First-principles data

BiSb3Te6 [Cm], Te on Sb's site, site 2a at 0.5 0 0.5, in the growth that favours it most by r2SCAN+rVV10 with HSE06 band edges → formation energy ΔEf with the Fermi level at the center of the bandgap 0.66 eV